First-principles data

At the DFT-HSE06 level, the neutral point defect V_Ti in O3-type sodium titanium disulfide (28-atom cell, from the pure elements) (remark: doubtful: it includes the strain energy of another functional's geometry) shows an E_f of 2.36 eV. According to DFT-r2SCAN, the (010) surface of KLiBr2 (potassium lithium bromide) (space group Cmcm, #63) (21.7 Å film) has a conduction band minimum below the vacuum level of 2.08 eV. According to DFT-HSE06, the (110) surface of Rb2RhCo2S4 (rubidium rhodium cobalt sulfide) (space group Fmmm, #69) (4.9 Å film) has a maximum spin magnetic moment on a single atom of 1.950 Bohr magnetons. According to DFT-PBEsol, a neutral Cu vacancy in CuGaCl2I2 (space group P1) (36-atom cell) has a maximum spin magnetic moment on a single atom of 0.125 Bohr magnetons. According to DFT-r2SCAN, Sn substituting for Cu (site 2 of 2) in Cu3AsS4 (space group Pmn21) (1 in 12) has an average DOS within approximately ±0.4 eV of the Fermi level of 0.407 states/eV per atom. At the DFT-r2SCAN level, a neutral Ga-on-In antisite (site 3 of 4) in In4GaAl2N7 (space group Cm) (28-atom cell, from the pure elements) shows an E_f of -1.03 eV. According to DFT-r2SCAN, Ti5Ni7 (space group P-3m1) has an a of 4.783 Å, a length of lattice vector c of 7.727 Å, a calculated density of 7.054 g/cm³, an average nearest-neighbor distance ⟨dNN⟩ of 2.486 Å and a shortest nearest-neighbor distance of 2.338 Å. According to rev-vdW-DF2, H4Hg2N2BrCl (space group Pmm2, #25) has an average electron effective mass of 0.54 m₀. According to DFT-r2SCAN, the (010) surface of RhPt2Ge4 (rhodium platinum germanide) (space group C2/m, #12) (5.0 Å film) has an average DOS within approximately ±0.2 eV of the Fermi level of 0.436 states/eV per atom. According to DFT-r2SCAN, a neutral Al vacancy in Zr4GaAl (space group P4/mcc) (24-atom cell, from the pure elements) has an E_f of 2.45 eV. At the DFT-HSE06 level, the (10-11) surface of Rh4Cu intermetallic (space group R-3m, #166) (4.6 Å film) shows a work function of 4.93 eV. At the PET-OMat-S (machine-learned potential) level, the (11-20) surface of CuIrS2 (copper iridium sulfide) (space group R-3m, #166) (10.7 Å film) shows a surface formation energy of 0.89 J m⁻². According to DFT-PBEsol, CdS (space group P42/mnm) has a bulk modulus of 56 GPa. Measurements on CdS (P63mc) find a bulk modulus of 59 GPa. According to DFT-r2SCAN, the neutral point defect V_Al (13-fold site) in CoAl4 intermetallic (space group I4/mmm, #139) (25-atom cell) has a mean outward NN displacement Δr around the defect of -0.034 Å and a largest displacement of a host atom of 0.068 Å. According to rVV10, PtZrSSe3 (space group Pm, #6) has a V/N of 23.1 A^3/atom. At the PBEsol+DMFT level, the (100) surface of MnNiCu2 intermetallic (space group I-4m2, #119) (3.6 Å film) shows a largest paramagnetic-state d-shell local moment at long times of 3.954 Bohr magnetons and a maximum short-time (τ = 0) d-shell moment of 4.021 Bohr magnetons.